DFT results

## MnFeCo<sub>6</sub> (Pmm2), Ni substituting for Co (site 5 of 6), 1-in-24 replacement
PBE results
remark: doubtful
DOS near E<sub>F</sub> (about ±0.4 eV): 1.278 states/eV per atom
spin polarisation of the electronic states near the Fermi level: -25.61 %
net spin magnetisation per cell: 33.01 μ_B
largest local spin magnetic moment μ<sub>spin</sub>: 2.447 μ_B